DFT results

r2SCAN predicts that molybdenum in an interstitial position in tetragonal InAlP2 (P-4m2) has a Bader charge of the Mo atom in charge state +3 of 0.91 e, a Bader charge of the Mo atom in charge state +2 of 0.63 e, a Bader charge of the Mo atom in charge state +1 of 0.30 e and a Bader charge of the Mo atom in charge state 0 of 0.12 e.